Computed values

[GGA-PBEsol] rutile TiO2 with 1 Ti replaced by Si in a supercell of 8 formula units, pseudomorphic (101) layer on RuO2, P-1 symmetry (remark: not checked against measurements): lowest zone-center optical phonon (24-atom cell, no LO-TO splitting) = 76 cm-1, highest zone-center optical phonon (24-atom cell, no LO-TO splitting) = 820 cm-1
[optB88-vdW//r²SCAN+rVV10] amorphous TiO2 with 4.1 OH per 100 Å² of surface, reaction O-H* + Ru(EtCp)(NC4H4) → O-Ru(EtCp)* + pyrrole (Ru(EtCp)(NC4H4) = (ethylcyclopentadienyl)(pyrrolyl)ruthenium), supercell area of 1.46 nm² (remark: r2SCAN+rVV10 missed its lab check on barriers; one patch of a glass that a learned potential made): activation barrier (from the adsorbed state) = 0.83 eV, transition-state energy (relative to the separated reactants) = -1.02 eV
[r²SCAN] a-In–Ga–Zn–O with cation ratio In:Ga:Zn = 3:1:1, O atom (of those within 4 Å) whose 1s level changes most at interstitial H (charge -1) (remark: such values missed their lab check; a learned potential made the glass; most sites include a lasting rearrangement of the glass; most sites probably have a lower form): size of the quadrupole coupling C_Q of ¹⁷O (mean over 16 sites) = 3.78 MHz, size of the quadrupole coupling C_Q of ¹⁷O (lowest of 16 sites) = 1.99 MHz, size of the quadrupole coupling C_Q of ¹⁷O (highest of 16 sites) = 5.06 MHz, scatter (1σ) of the size of the quadrupole coupling C_Q of ¹⁷O (over 16 sites) = 1.06 MHz
[r²SCAN] 4H-carborundum, beryllium-for-silicon substitution, Wyckoff 2b site, 4-fold coordinated by C, mean neighbour distance 1.89 Å: Bader charge of the Be atom (defect charge -2) = 1.67 e
[r²SCAN+rVV10] BPSG dielectric containing three boron and two phosphorus atoms per 14 silicon atoms (represented by Si28B6P4O75), reaction P-O + H2O → P-OH + H-O of one molecule with one P-O bond, for cleavage of an individual 1.58 Å P–O bond chosen for a low-lying transition state, target P bearing 4 O, departing O shared by 1 P and 1 Si, bridging angle 131° (remark: the glass is a bond-switching model; other bonds change too): zero-point correction to the energy of the molecule beside the bond before it reacts (relative to the free gas and the empty glass) = 0.13 eV
[unimolecular rate theory on CCSD(T)//PBE0-D3(BJ)] gaseous RhH(PF3)4, 10 Pa in N2 diluent (100 Pa) (remark: the same calculation in ωB97M-V missed its lab check on main-group rates): log10 of an upper bound on the total one-step unimolecular decomposition rate in s⁻¹ (100 °C) = 2.2, log10 of an upper bound on the total one-step unimolecular decomposition rate in s⁻¹ (200 °C) = 5.7, log10 of an upper bound on the total one-step unimolecular decomposition rate in s⁻¹ (300 °C) = 6.6, log10 of an upper bound on the total one-step unimolecular decomposition rate in s⁻¹ (400 °C) = 6.7, temperature at which an upper bound on the total one-step unimolecular decomposition rate reaches 0.01 s⁻¹ = 30 °C
[rev-vdW-DF2] MoF* dissociation to Mo* and F* on Mo(110) at a preadsorbed C coverage of 8.9 nm⁻², A = 1.12 nm² (remark: the layer has a lower arrangement that the search missed; the barrier may be too high, as the path starts above the reactants' lowest state; the surface itself rearranges; the layer rearranges into a higher form than its reference, and a lower one may exist; may include a further rebuilding of the surface; the barrier may be too low, as DFT didn't follow the whole path): Mo-F distance in the transition state (breaking bond) = 3.02 Å, magnitude of the transition state's imaginary frequency (rigid slab) = 47 cm-1, net Bader charge on the adsorbate in the transition state = 0.06 e, zero-point correction to the forward barrier = -0.02 eV
[LAK on r²SCAN geometries] amorphous InGaZnO4 of low density (5.53 g/cm³), O atom (bonded to 2 In and 1 Zn; to 3 In and 1 Zn without the defect; 3.77 Å from the defect) at an O vacancy (charge 0; the missing O was bonded to 2 In and 1 Ga; nearest metals In at 1.9 Å, In at 2.0 Å, Ga at 2.9 Å, Zn at 3.9 Å and Zn at 4.0 Å) (remark: such values missed their lab check; a learned potential made the glass): quadrupole coupling C_Q of ¹⁷O = 5.38 MHz
[HSE06 on r²SCAN+rVV10 geometries] antipolar orthorhombic (Pbca) ZrO2 with Y on 12.5% of the cation sites and compensating vacancies on 3.12% of the O sites, with the dopants filling adjacent cation planes in turn, normal to the polar phase's c axis, unstrained Zr28Y4O62 supercell (remark: not checked against measurements; the polar phase is strongly distorted): energy relative to the polar Pca21 phase = 0.4 meV per formula unit
[ωB97M-V//ωB97X-D3(BJ)] gaseous Hf(SiH3)Cl2, name: dichloro(silyl)hafnium (remark: not checked against measurements): adiabatic ionization energy = 7.32 eV
[CCSD(T)//ωB97X-D3(BJ)] gas-phase ion-pair formation e⁻ + ReO2Me → Re(O)Me⁺ + O⁻ + e⁻ (remark: not checked against measurements; some of this molecule's thresholds have a large triples correction; a ground state's spin is unsure): thermochemical threshold energy at 0 K = 13.86 eV
[r²SCAN + Boltzmann transport with a constant relaxation time] LaPt2B (P6_222), r2SCAN-relaxed structure (remark: this method missed its lab check on Hall coefficients for a constant mean free path; a component's sign depends on the scattering that is assumed): ordinary weak-field Hall coefficient at 295 K (negative if electron-like) (field along a) = -3.65 ×10⁻¹⁰ m³/C, ordinary weak-field Hall coefficient at 295 K (negative if electron-like) (field along c) = -23.3 ×10⁻¹⁰ m³/C, ordinary weak-field Hall coefficient at 295 K (negative if electron-like) (averaged over directions) = -10.2 ×10⁻¹⁰ m³/C